Q: What does r2SCAN give for the (011) surface of BaZr5O11 (P21/c)?
A: The specific surface energy is 1.10 J/m².